We ran SOGGA11 on YZn₃N₃ (No. 194) and found that its theoretical band gap is 0.75 eV.

When HfSe₂I₂ (No. 12) is calculated with DSH, the theoretical band gap is 2.61 eV.

We ran HSE on TaV₃Zn₂C₂ (No. 156) and found that its theoretical band gap is 0.00 eV.

When PbSb2SnO6 (R3) is calculated with HSE, the theoretical band gap is 3.24 eV.

We ran GGA-PBEsol on PbCdSn₂Te₂Se₂ (No. 47) and found that its theoretical band gap is 0.00 eV.

We ran LDA+SOC on NaKTe (No. 216) and found that its theoretical band gap is 1.61 eV.

We ran LDA+SOC on Zn₃S₂Te (No. 156) (-1.5% biaxial strain parallel to (0001), zero out-of-plane strain) and found that its theoretical band gap is 0.00 eV.

When ScGaAl₂N₄ (No. 65) (at a pressure of 8 GPa) is calculated with HSE, the theoretical band gap is 3.47 eV.

When Cs₂NaZnF₆ (No. 225) is calculated with LDA, the theoretical band gap is 0.00 eV.

We ran r²SCAN on MgCd4S2Se3 (R3m) and found that its theoretical band gap is 1.34 eV.

We ran r²SCAN on CdHg₅S₄Te₂ (No. 156) (uniaxially strained by +3% along [112̄0], zero transverse strain) and found that its theoretical band gap is 0.00 eV.

When LaNi₂Mg (No. 166) is calculated with r2SCAN+SOC, the theoretical band gap is 0.00 eV.